When Co2CuNi [No. 187] is calculated with DFT (LDA), the electronic density of states near the Fermi level (within about 0.2 eV) is 0.991 states/eV per atom, the average Fermi velocity is 2.963 10⁵ m/s, the spin polarization near the Fermi level is -64.81 % and the highest spin moment of any atom is 1.613 μ_B.